layered perovskite Sr2RuO4
functional: r²SCAN
bulk modulus K: 147 GPa

SrCoO(AsO4) (No. 15)
functional: r2SCAN+U
bulk modulus K: 109 GPa

CuTiTeO5 (C2/m)
functional: r2SCAN+rVV10
E_f: -1.8 eV/atom

Cr2V2O7 (No. 2), transition: Curie
functional: HSE06 fit to orders
Curie–Weiss temperature ΘCW from a spin-model fit to HSE06 energies of magnetic orders: 23 K